DFT results

transition-state theory on r2SCAN+rVV10 predicts that an adsorbed Mo monomer on I-modified Cu(100) (¼ ML I) (remark: not checked against measurements; a lower route may have been missed; the added element's arrangement is assumed) has a hopping rate per path in the easiest direction at 25 °C of 6900 s⁻¹, a hopping rate per path in the easiest direction at 100 °C of 390000 s⁻¹, a hopping rate per path in the easiest direction at 250 °C of 3.9e+07 s⁻¹ and a hopping rate per path in the easiest direction at 400 °C of 5e+08 s⁻¹.

transition-state theory on PBEsol with r2SCAN+rVV10's prefactor gives an isolated Hf adatom on Ru(0001) (remark: the same calculation in r2SCAN+rVV10 missed its lab check on barriers) a hopping rate per path in the easiest direction at 25 °C of 540000 s⁻¹, a hopping rate per path in the easiest direction at 100 °C of 1.1e+07 s⁻¹, a hopping rate per path in the easiest direction at 250 °C of 3.5e+08 s⁻¹ and a hopping rate per path in the easiest direction at 400 °C of 2.3e+09 s⁻¹.